First-principles data

[GAM] RbTlSc₂S₄ (P6̄m2): formation energy = -1.3 eV per atom
[DFT-r2SCAN] Sr2PdPt5Al4 (Cmmm): formation energy = -1.1 eV per atom